[PET-OMat-S (machine-learned potential)] cubic Sr2MgOsO6 in Fm-3m, cubic: volume = 12.7 Å³ per atom
[HSE06@PBE] monoclinic TaNbO5 in P2/m, monoclinic, biaxial ε_∥ = -2.4%, (001) plane: calculated band-gap energy = 4.78 eV
[DFT (PBEsol)] monoclinic MgZn3Te4 in Cm, monoclinic: volume = 29.2 Å³ per atom
[rigid-ion Morse (force field)] monoclinic SnSi3O8 in P2/m, monoclinic, +0.75% [001] uniaxial strain: strain-induced change in total energy = 0.529 meV atom⁻¹, stress along the uniaxial loading direction (positive for tension) = 2.451 GPa
[vdW-DF-cx] LiVS2 in C2/m (remark: doubtful: it includes the strain energy of another functional's geometry): formation enthalpy = -1.37 eV atom⁻¹
[DFT (PBEsol)] tetragonal Ba3ZrTi2O9 in P4/mmm, tetragonal, biaxial ε_∥ = -0.5%, (001) plane: calculated minimum direct band gap = 1.952 eV
[PBE+D3(BJ)] orthorhombic SbB7N8 in Imm2, orthorhombic: volume = 10.1 Å³ per atom
[DFT-LDA] trigonal Mg2AsI in P3m1, trigonal: calculated band-gap energy = 1.48 eV
[SCAN] Li4SnSiP4 in Amm2: near-Fermi-level density of states (DOS, window half-width ≈ 0.2 eV) = 0.198 states/eV per atom
[DFT (PBEsol)] WMoN2 in P3m1, +0.75% uniaxial strain along [0001]: volume = 11.5 Å³ per atom
[DFT-LDA] cubic RbCdBr3 in Pm-3m, cubic: incompressibility = 33 GPa
[HSE06@PBE] monoclinic Li6Hf2O7 in C2/c, monoclinic: calculated minimum direct band gap = 5.941 eV